First-principles data

Calculations on AgHg2InSe4 [Cm] with r2SCAN + SOC (remark: The undoped crystal's own electrons and holes change the coefficient by 10 μV/K or more up to 10¹⁹ per cm³ at 300 K, up to 10²⁰ at 600 K and up to 10²⁰ at 900 K, and the second set's often at heavier doping and lower temperature too. Those values, of which some even have their sign reversed, hang on the gap, and on giving electrons and holes the same relaxation time. r2SCAN usually makes a gap too narrow. HSE06 gives these bands a gap of 0.23 eV) yield a conductivity-to-relaxation-time ratio (undoped, most conductive direction, 300 K) of 1.9 ×10¹⁸ per Ω m s, a conductivity-to-relaxation-time ratio (undoped, most conductive direction, 600 K) of 4.1 ×10¹⁸ per Ω m s, a conductivity-to-relaxation-time ratio (undoped, most conductive direction, 900 K) of 6.4 ×10¹⁸ per Ω m s, an undoped electrical conductivity normalised by relaxation time τ (second principal axis, 300 K) of 0.73 ×10¹⁸ per Ω m s, an undoped electrical conductivity normalised by relaxation time τ (second principal axis, 600 K) of 2.1 ×10¹⁸ per Ω m s and an undoped electrical conductivity normalised by relaxation time τ (second principal axis, 900 K) of 3.8 ×10¹⁸ per Ω m s.